First-principles data

formula & case & functional & remark & surface stress component parallel to the 7.33 Å lattice vector (positive = tensile) [N/m] & surface stress τ transverse to the 7.33 Å unit-cell edge (τ > 0 tensile) [N/m] & unsigned shear surface stress along the cell's 7.33 Å side [N/m] \\
\hline
freestanding (111)-oriented monoclinic ZrO$_{2}$ (P21/c) thin film with a thickness of 5 cation layers & 1 H$_{2}$O adsorbed on each surface per 49 Å² cell & r2SCAN+rVV10 & not checked against measurements & 4.09 & 1.22 & 0.75 \\